DFT results

a 5-layer stack of BN in Ab Bc Ca Bc Cb stacking, sites lettered from the bottom, anions in capitals
functional: r2SCAN+rVV10
remark: not checked against measurements
mean electrostatic potential at layer 5's atoms minus layer 4's (from the bottom): -26.9 mV
electron transfer upward from layer 4 to layer 5: 0.14 ×10¹² cm⁻²